Simulation summary

When Cs₂Be₂Br₃Cl₃ [P1] is calculated with AM05 (remark: doubtful: it includes the strain energy of another functional's geometry), the ΔH_f is -1.55 eV/atom.
We ran rVV10 on TiMoRu₃Co₃ [P4mm] and found that its DOS within ~0.2 eV of E_F is 1.232 states/eV per atom.
We ran LDA on AuIrS2 [R-3m] (+1% uniaxial strain along [0001]) and found that its calculated smallest direct gap is 1.229 eV.
When InAl₄N₂P₃ [R3m] (under biaxial strain of +1% in the (101̄0) plane) is calculated with r²SCAN+rVV10, the strain energy per atom is 2.239 meV atom⁻¹ and the average in-plane stress (tensile positive) is 2.059 GPa.
When CaIn₂SnO₆ [R3] (under biaxial strain of -0.75% in the (101̄0) plane) is calculated with PBEsol, the static dielectric constant is 12.1.
When ordered Al₀.₅Ga₀.₅Co [Fm3̄m] is calculated with HSE06, the DOS within ~0.2 eV of E_F is 0.236 states/eV per atom and the mean Fermi speed is 4.095 10⁵ m/s.
When In₂Al₅As₄P₃ [R3m] (under biaxial strain of +1% in the (0001) plane) is calculated with PBEsol, the average volume per atom is 23.5 A^3/atom.
We ran OFR2 on SrSe4 [C2/c] and found that its average electron effective mass is 0.28 m_e.
We ran r²SCAN+D4 on Na2TlInF6 [R3] (+4.5% shear strain between [0001] and [11-20]) and found that its average ε_∞ is 2.358 and its orientationally averaged refractive index in the long-wavelength limit is 1.536.
When Cs₃RbCu₂As₂ [Pm] is calculated with PBEsol, the ΔH_f is -0.30 eV/atom.
When Ru₃CdSiGe [I4/mmm] is calculated with r2SCAN, the average volume per atom is 14.1 A^3/atom.
When ZrNbAs [I4/mmm] (same cell size and shape as ZrNbSb) is calculated with optB88-vdW, the DOS within ~0.2 eV of E_F is 0.579 states/eV per atom.
When Ge₂BiAsTe₅ [Cm] is calculated with MACE-MPA-0 (machine-learned potential) (remark: without LO-TO splitting), the highest optical phonon frequency at Γ is 173 cm-1.
We ran LDA on ScSeCl [Pmmn] and found that its K_0 is 35 GPa.
When AsS5F [P1] is calculated with HSE06+D3(BJ), the ΔH_f is -0.46 eV/atom.
We ran PBEsol on CaZn₂GaAl [Imm2] (remark: without LO-TO splitting) and found that its highest optical phonon frequency at Γ is 261 cm-1.
We ran HSE06 on CsNa₂BiF₆ [R3] and found that its calculated E_gap is 6.38 eV.
We ran AM05 on Nb₂MoPt [Fm3̄m] and found that its average volume per atom is 16.3 A^3/atom.
When Cd₂HgS₂Se [Imm2] is calculated with PBEsol+U (remark: doubtful: the gap is so narrow that the bands may be inverted), the directionally averaged hole effective mass (harmonic mean) is 0.082 m_e.
When Lu₂C₃N₆ [R3̄c] is calculated with PET-MAD-S 1.6 (machine-learned potential), the ΔH_f is -0.96 eV/atom.
We ran r2SCAN on Pt₂P₃N [P2₁] (remark: doubtful) and found that its directionally averaged hole effective mass (harmonic mean) is 0.238 m_e.
We ran r2SCAN on Si₂CN₄ [Aea2] (uniaxial strain ε = -1.2% along [100]) and found that its frequency of the lowest Γ-point optical mode (negative values denote imaginary frequencies) is 98.44 cm-1.
We ran LDA on chalcopyrite BeSiAs₂ and found that its ΔH_f is -0.21 eV/atom.
When Mg4Bi2AsPO12 [Amm2] is calculated with r2SCAN, the calculated E_gap is 4.17 eV.